Simulation summary

Task: estimate the DFT-PBEsol result for substitutional Re (ReGe) in diamond-cubic Ge (space group Fd-3m, #227) (net charge -1 e).
Answer: radial distance R of the 4 nearest Ge atoms from Re 2.38 Å